Simulation summary

chlorinated α-Al2O3(0001) (5.1 nm⁻² terminal Cl, 5.1 nm⁻² μ-OH), reaction O-H* + AlMe2(OiPr) → O-AlMe(OiPr)* + CH4 (first ligand exchange), 1.37 nm² cell / rev-vdW-DF2//r2SCAN+rVV10 (remark: r2SCAN+rVV10 missed its lab check on barriers) / activation barrier relative to the adsorbed state: 1.22 eV / apparent activation energy (TS relative to the separated reactants): 0.08 eV / activation energy of the reverse reaction starting from the adsorbed products: 2.23 eV / energetic span δE, max(Ej − Ei) with state j after state i, desorption included: 1.22 eV
otherwise Cl-covered Ge(001)-2×1, reaction SbH3(g) → SbH2* + H* (dissociative adsorption) at the two atoms of one dimer (bare Ge and bare Ge), 2.56 nm² cell / rev-vdW-DF2//r2SCAN+rVV10 (remark: r2SCAN+rVV10 missed its lab check on barriers) / activation barrier relative to the adsorbed state: 0.76 eV / apparent activation energy (TS relative to the separated reactants): -0.32 eV / reverse activation energy: 1.43 eV
GaN(10-10) with all top-layer Ga and N atoms singly terminated by NH2 and H, respectively, etch step *Ga + *NH2 + HF(g) → *Ga-F + NH3(g) (HF turning NH2 into NH3; once the site has reacted with 1 HF), 0.99 nm² cell / rev-vdW-DF2//r2SCAN+rVV10 (remark: not checked against measurements; a barrierless path may exist; a higher saddle may lie on the way; a lower path may exist; the saddle covers only a later part of the step; the saddle may be that of another motion) / activation energy relative to the start of the reaction path: 1.25 eV / E(TS) − E(separated reactants): 0.55 eV / maximum energy increase from any state to any later state along the reaction path, counting desorption: 1.25 eV
(111)-oriented silicon in which every top surface atom carries one H atom, etch step (*Si)2SiI2 + HI(g) → (*Si)SiI3 + *SiH (HI breaking the Si-Si back bond; once the site has reacted with 1 HI), 1.15 nm² cell / r2SCAN+rVV10 (remark: this method missed its lab check on barriers; a higher saddle may lie on the way; other bonds change too) / activation barrier relative to the adsorbed reactants: 1.81 eV / E(TS) − E(separated reactants): 1.57 eV / reverse barrier from an intermediate: 1.18 eV / overall forward barrier (maximum energy rise between any two states in reaction order): 1.81 eV
amorphous SiO2 with 4.1 OH per nm², reaction O-H* + O-GeI3* → (O)2GeI2* + HI (later ligand exchange; following O-H* + GeI4 → O-GeI3* + HI; the grafted Ge is bonded to one O of the surface), 1.45 nm² cell / ωB97M-V//r2SCAN+rVV10 with a CCSD(T) cluster correction (remark: r2SCAN+rVV10 missed its lab check on barriers; one patch of a glass that a learned potential made) / reaction barrier: 1.59 eV / activation energy of the reverse reaction starting from the adsorbed products: 0.96 eV
amorphous Si3N4 with NH2 and NH surface densities of 4.3 and 4.3 nm⁻², etch step (*N)Si(OH)3 + H2O(g) + H2O(g) → *NH + H2O(g) + Si(OH)4(g) (H2O breaking the last Si-N back bond, with a second H2O as the proton's relay; once the site has reacted with 2 H2O), at the Si that starts bonded to O at 1.62, O at 1.64, O at 1.64 and N at 1.75 Å, whose 1.75 Å bond breaks, 1.16 nm² cell / HSE06-D3(BJ)//r2SCAN+rVV10 (remark: r2SCAN+rVV10 missed its lab check on barriers; a higher saddle may lie on the way; a lower path may exist; its edge-sharing tetrahedra may be unusually reactive; one patch of a glass that a learned potential made; one site of one small amorphous model; the surface is metastable, as it has a lower form) / activation barrier relative to the adsorbed reactants: 2.39 eV / E(TS) − E(separated reactants): 1.14 eV / reverse barrier height measured from the adsorbed product state: 2.74 eV
Ge(001)-2x1:H, reaction H* + H* → H2(g) (recombinative desorption) at neighbouring atoms of two dimers in one row (Ge-H and Si-H), 2.56 nm² cell / rev-vdW-DF2//r2SCAN+rVV10 (remark: r2SCAN+rVV10 missed its lab check on barriers) / reaction barrier: 1.64 eV / activation energy of the reverse reaction starting from the adsorbed products: -0.07 eV / energetic span δE, max(Ej − Ei) with state j after state i, desorption included: 1.78 eV
fluorine-terminated β-phase Ga2O3(010), terminal F 2.9 nm⁻², bridging F 8.7 nm⁻², etch step *GaF2 + *O + HF(g) + H2O(g) → *GaF2-F + *O-H + H2O(g) (HF splitting its H-F bond over GaF2 and O, with H2O as the proton's relay), at a site with one Ga that starts bonded to F at 1.75, F at 1.99, O at 1.87, O at 1.87 and O at 2.05 Å, 1.37 nm² cell / rev-vdW-DF2//r2SCAN+rVV10 (remark: not checked against measurements; a barrierless path may exist; a higher saddle may lie on the way; the surface is metastable, as it has a lower form) / activation barrier relative to the adsorbed reactants: 1.24 eV / E(TS) − E(separated reactants): -1.14 eV / maximum energy increase from any state to any later state along the reaction path, counting desorption: 1.99 eV